Calculated properties

Calculations on a Si monovacancy near the interface between HfO2 and Si(001) (1.7 Å into the Si from interface 1, the upper (001) face of Si against HfO2, at a site bonded to 4 Si, Fermi level at the VBM of Si, against Si) with r2SCAN meta-GGA (remark: one site in one model; includes a wider rearrangement of the stack; not converged with the cell's size; not checked against measurements) yield an E^f (q = +2) of 2.71 eV and an E^f (q = +1) of 2.67 eV.